With SevenNet-l3i5 (machine-learned potential), we obtain for anatase titanium dioxide ((100) in-plane biaxial strain of -2%) a lowest zone-center optical phonon frequency (negative if imaginary) of 76.75 cm-1. With PET-OMat-S (machine-learned potential), we obtain for cubic Li4NBr (P-43m) a lowest zone-center optical phonon frequency (negative if imaginary) of 117.3 cm-1. Calculations on Sr2PdO3 (Immm) with DFT (PBE) yield a lowest zone-center optical phonon frequency (negative if imaginary) of -142.5 cm-1. Calculations on trigonal BeZn2SSe2 (P3m1) with r2SCAN meta-GGA yield a lowest zone-center optical phonon frequency (negative if imaginary) of 52.60 cm-1, an average electronic part of the relative permittivity of 5.832, a mean long-wavelength refractive index of 2.415 and a signed birefringence (nε − nω) of 0.009. Calculations on orthorhombic Cr2BiBr2I (Pmm2) with DFT-LDA yield a lowest zone-center optical phonon frequency (negative if imaginary) of 47.06 cm-1. Calculations on TiTaRu2 (P4/mmm) with r2SCAN meta-GGA yield a lowest zone-center optical phonon frequency (negative if imaginary) of 131.4 cm-1. With DFT (PBEsol), we obtain for CdHgS2 (P3m1) a lowest zone-center optical phonon frequency (negative if imaginary) of 32.73 cm-1. With PET-OMat-S (machine-learned potential), we obtain for tetragonal LiScCoH5 (P4/nmm) a lowest zone-center optical phonon frequency (negative if imaginary) of 124.8 cm-1.